Compound & Space group & System & Theory & Remark & Stretching constant k(Ca–Ge) for the nearest Ge among atoms neighboring Ca or its starting site [eV/Å²] & Ca–Ge bond-stretching force constant k (2nd–3rd closest Ge among the neighbours of Ca and of its original site) [eV/Å²] & Ca–Ge stretching force constant for the 4th nearest Ge among the neighbors of Ca and of its initial site [eV/Å²] & Ca–Si bond-stretching force constant k (2 closest Si among the neighbours of Ca and of its original site) [eV/Å²] \\
\hline
zincblende Ge$_{0.5}$Si$_{0.5}$ & F$\bar{4}$3m & calcium dopant on a silicon site, modeled as ordered, uncharged defect, with off-centering of the calcium atom & DFT-PBEsol & rough, as its electronic state depends on the k-points; rough, as an atom is too loosely held to be harmonic; rough, as it relaxed to another structure than r2SCAN's; that move may be an artifact of one k-point; rough, as its distortion may be an artifact of one k-point; sensitive to a small gap between the defect's levels & 4.2 & 3.1 & 2.6 & 1.1 \\